Si on C's site near the interface of Al2O3 on 4H-SiC(0001), 0.5 Å into the 4H-SiC from interface 2, the C face, (000-1), of 4H-SiC against Al2O3, at a site bonded to 1 O + 3 Si by HSE06 hybrid DFT (remark: one site in one model; involves a charge that breaks a bond of the interface's own; this method missed its lab check) → 0/-2 CTL referenced to the 4H-SiC VBM 1.58 eV, E$_{CBM}$ − ε(0/-2) in 4H-SiC 1.55 eV, thermodynamic transition level ε(0/-2) relative to the valence band maximum of amorphous Al$_{2}$O$_{3}$ 4.04 eV, trap level (0/-2) below E$_{C}$ of a-Al$_{2}$O$_{3}$ 1.40 eV
amorphous InGaO_x (In/Ga = 1/5), Ga atom (bonded to 5 O at 1.83 to 2.02 Å), quenched structure 3, no defects by LAK on r2SCAN geometries (remark: such values missed their lab check; a learned potential made the glass) → C_Q (e²qQ/h) of ⁷¹Ga -14.9 MHz
α-cristobalite SiO2(101) with 4.9 single silanols per nm², reaction O-SiHCl2* + H2O2 → O-SiCl2(OH)* + H2O (oxidant's insertion; following O-H* + SiHCl3 → O-SiHCl2* + HCl; the grafted Si is bonded to one O of the surface), 1.63 nm² cell by HSE06-D3(BJ)//r2SCAN+rVV10 with a ωB97M-V cluster correction (remark: not checked against measurements; a lower path may exist) → maximum rise in energy from any state to a later one on the full reaction and desorption profile 1.18 eV
hydroxylated monoclinic HfO$_{2}$(001) slab carrying 7.6 bridging OH groups per square nanometer, band of the antisymmetric Hf-O stretch of O bonded to three Hf (mixed with the skeletal bend at Hf bonded to three Cl and three O; the lower in wavenumber of 2 such; one mode per cell) at the reacting site before the step O-H* + O-HfCl3* → (O)2HfCl2* + HCl (earlier: HfCl4 binds at O-H and loses Cl as HCl; one surface proton had also moved), 1.1 nm² per periodic cell by r2SCAN+rVV10 → bond length averaged over the stretching bonds 2.090 Å, Cartesian spring constant between the bonded atoms along the internuclear axis 5.2 eV/Å²
ferroelectric orthorhombic (Pca2_1) ZrO$_{2}$(001) sandwiched between IrAl(110) electrodes under short-circuit conditions, 8 cation planes thick, CsCl-type IrAl strained to fit the film, abrupt single-domain model, polarization counted from cubic fluorite, polarized from bottom to top, with one O moved from the film's outermost layer into the electrode at the bottom interface, one per 80 Å², neutral cell, planes counted from the interface that the polarization points away from by r2SCAN+rVV10 (remark: not checked against measurements; an electrode reconstructed) → LDOS at E$_{F}$ (cation plane 7) 0.0027 per eV per cation, LDOS at E$_{F}$ (cation plane 8) 0.051 per eV per cation
hydroxylated hexagonal-phase La$_{2}$O$_{3}$ (0001) (OH coverage = 10.0 nm⁻²), reaction O-H* + InMe3 → O-InMe2* + CH4 (first ligand exchange), in-plane supercell area 1.20 nm² by transition-state theory on RPBE//r2SCAN+rVV10 (remark: r2SCAN+rVV10 missed its lab check on barriers) → log10(k/s⁻¹) from the adsorbed state at 400 °C 5.4
rutile TiO2 (P42/mnm), Cr on Ti's site, net spin 0 μB at charge +2 and 1 μB at charge +1 by HISS (remark: depends on the cell's size) → mass-weighted atomic displacement between the relaxed +2 and +1 charge states 4.03 amu^½ Å, maximum displacement of any atom between the q = +2 and q = +1 geometries 0.21 Å
3C-silicon carbide (F-43m), Co$_{\mathrm{Si}}$ defect, 3C polytype, charge -2, spin 3/2, about Td symmetry, nucleus: Co with 4 C at 2.02 Å, part of the defect and with the most spin by HSE06 hybrid DFT (remark: transition-metal guests' couplings missed their lab check; the orbital term is left out, and may be large) → ⁵⁹Co Fermi contact coupling constant -82.4 MHz, anisotropic ⁵⁹Co hyperfine parameter b (A∥ = a + 2b) 0.00 MHz
theta-alumina, V$_{\mathrm{Al}}$-mediated Zn$_{\mathrm{Al}}$ diffusion, path: the lowest for long-range travel along one line, charge -4 by DFT (PBEsol) (remark: the pair may not be bound; not checked against measurements) → activation energy for migration 2.44 eV
amorphous InGaO_x (In/Ga = 1/1), O atom (bonded to 3 Ga; 2.78 Å from the defect) at an O vacancy (charge +2; the missing O was bonded to 3 Ga; nearest metals Ga at 2.2 Å, Ga at 2.2 Å, Ga at 2.8 Å, Ga at 2.9 Å and Ga at 3.5 Å) by LAK on r2SCAN geometries (remark: such values missed their lab check; a learned potential made the glass) → ¹⁷O quadrupole coupling C_Q (eQV_zz/h) 4.98 MHz
NH$_{2}$/NH-terminated β-Si$_{3}$N$_{4}$(0001) (6.0 and 6.0 nm⁻², respectively), reaction Si-N-H* + AlMe3 → Si-N-AlMe2* + CH4 (next cycle's ligand exchange; following N-H* + SiCl4 → N-SiCl3* + HCl and then N-SiCl3* + NH3 → N-SiCl2(NH2)* + HCl and then N-SiCl2(NH2)* + NH3 → N-SiCl(NH2)2* + HCl and then N-SiCl(NH2)2* + NH3 → N-Si(NH2)3* + HCl; the grafted Si is bonded to one NH of the surface), A$_{cell}$ = 1.50 nm² by rev-vdW-DF2//r2SCAN+rVV10 (remark: r2SCAN+rVV10 missed its lab check on barriers) → E$_{act}$ (adsorbed reactants → TS) 1.16 eV, relative energy of the TS (separated reactants = 0) -0.28 eV, reverse barrier height measured from the adsorbed product state 1.69 eV
the reaction Al(CH3)3Cl* + TiCl3* → Al(CH3)2Cl* + Ti(CH3)Cl3* on Al-terminated Al3Ti(110) by harmonic transition-state theory on optB88-vdW//rev-vdW-DF2 (remark: the same calculation in rev-vdW-DF2 missed its lab check on barriers; an adsorbate has partly split; the path's real top is probably higher; only an estimate, as no saddle converged) → log10(k$_{rev}$/s⁻¹) at 300 °C, per site at unit coverages 8.9
calcium disilicide (CaSi$_{2}$) (R-3m), O$_{\mathrm{i}}$–V$_{\mathrm{Si}}$ center, V_Si on 6c, nearest neighbor of the site Si at 2.38 Å by DFT (PBEsol) (remark: not checked against measurements) → defect formation energy relative to the lowest-energy O site at the Ca-rich limit where a native defect becomes spontaneous 0.15 eV, defect formation energy relative to the lowest-energy O site at the Si-rich limit where a native defect becomes spontaneous 1.55 eV, formation energy above that of the most favorable O site, for chemical potentials at the middle of their allowed range 0.85 eV
gallium phosphide (GaP), Au$_{\mathrm{Ga}}$ defect, charge -1, spin 1/2, about Cs symmetry, nucleus: P with 4 Ga at 2.36 to 2.38 Å, 7.69 Å from the atom with the most spin, mean of 2 alike by HSE06 hybrid DFT (remark: the isotropic part lacks core polarization) → ³¹P isotropic hyperfine interaction a$_{iso}$ 29.4 MHz, ³¹P dipolar HFC A$_{dip}$ (A∥ = A$_{iso}$ + 2A_dip) 9.09 MHz
the reaction Ru(C2H5)Cp(CO)2* → Ru(CH3CH)Cp(CO)2* + H* on Ru(0001) precovered with 10.1 O per nm², 1.59 nm² cell by r2SCAN+rVV10//rev-vdW-DF2 (remark: the same calculation in rev-vdW-DF2 missed its lab check on clean surfaces' barriers; the barrier may be too high, as the path starts above the reactants' lowest state) → activation barrier relative to the adsorbed reactant 1.28 eV
amorphous GaZnO_x (Ga/Zn = 2/1), O atom (bonded to 1 Ga and 2 Zn; 3.77 Å from the defect) at interstitial H (charge -1; as a hydroxyl; nearest metals Ga at 2.2 Å, Ga at 2.2 Å, Zn at 2.4 Å, Ga at 2.9 Å and Ga at 3.1 Å) by r2SCAN meta-GGA (remark: such values missed their lab check; a learned potential made the glass; metals trap two of the electrons) → ¹⁷O quadrupole coupling C_Q (eQV_zz/h) 4.68 MHz, η$_{Q}$ 0.83
aluminum nitride (AlN), Mg$_{\mathrm{Al}}$–V$_{\mathrm{N}}$ center, charge +1, spin 1/2, about Cs symmetry, nucleus: N with 4 Al at 1.85 to 1.91 Å, 1.85 Å from the atom with the most spin, mean of 2 alike by HSE06 hybrid DFT → isotropic part of the nitrogen-14 hyperfine tensor 5.79 MHz, ¹⁴N anisotropic hyperfine constant b (A∥ = a + 2b) 1.71 MHz, ¹⁴N quadrupole coupling constant e²qQ/h 0.46 MHz, quadrupolar asymmetry parameter η$_{Q}$ 0.25, Voronoi atomic spin population ρ 0.032 electrons, s-orbital spin population in the atom's PAW sphere 0.002 electrons
CHCCHCHO adsorbate on Rh(100) by r2SCAN+rVV10//rev-vdW-DF2 (remark: the same calculation in rev-vdW-DF2 missed its lab check) → ΔE$_{f}$ (vs. CH$_{4}$(g), H$_{2}$O(g), H$_{2}$(g)) 3.75 eV
reaction CuCl* → Cu* + Cl* on Al/Cu-terminated θ-CuAl2(101) by optB88-vdW//rev-vdW-DF2 (remark: the same calculation in rev-vdW-DF2 missed its lab check; it probably has a faster way to split) → activation barrier relative to the adsorbed reactant 0.05 eV, transition-state level on the energy profile, with the gas-phase reactant as zero -3.39 eV
pristine Pt(110), recoil ejection of Pt from the surface, Pt PKA (outermost, 7 Pt–Pt bonds to the surface), E$_{PKA}$ = 6.973 eV at 0° to the outward normal, 0.87 nm² cell, 0 K, 1 trajectory by r2SCAN molecular dynamics → height of the Pt atom above its initial position at 22.17 fs 0.57 Å, height of the Pt atom above its initial position at 41.23 fs 1.01 Å, height of the Pt atom above its initial position at 67.28 fs 1.55 Å, height of the Pt atom above its initial position at 98.28 fs 2.08 Å, height of the Pt atom above its initial position at 128.06 fs 2.50 Å, height of the Pt atom above its initial position at 176.06 fs 3.04 Å
an extra Rh atom in amorphous TiO2, charge +2, Fermi level at mid-gap, mean over cells' lowest sites by DD-PBE0 on r2SCAN geometries (remark: not checked against measurements; a learned potential made the glass) → solution energy relative to a free Rh atom -4.91 eV
reaction Cu(Cp)* + H* → Cu* + CpH* on Al/Cu-terminated η2-CuAl(001) (axes b < c < a) by optB88-vdW//rev-vdW-DF2 (remark: the same calculation in rev-vdW-DF2 missed its lab check; the saddle is only one stage's, and another may be higher; DFT didn't follow the whole path) → transition-state energy relative to the separately adsorbed reactants 1.27 eV
ordered Hf$_{0.5}$Zr$_{0.5}$O$_{2}$ (Pc), Mg$_{\mathrm{Hf}}$–W$_{\mathrm{Hf}}$ center, polar orthorhombic phase, Hf and Zr in alternate (001) planes, charge 0, atom: Mg with 7 O at 2.04 to 2.44 Å, part of the defect by r2SCAN meta-GGA → ground-state q$_{Bader}$(Mg) 1.71 e
reaction H2* + Cl* → HCl* + H* on Al-terminated RuAl(100) precovered with 5.6 Cl per nm², slab cell with a surface area of 1.07 nm² by optB88-vdW//rev-vdW-DF2 (remark: the same calculation in rev-vdW-DF2 missed its lab check on clean surfaces' barriers; the search may have missed a lower arrangement of the layer) → transition-state energy relative to the separately adsorbed reactants 1.14 eV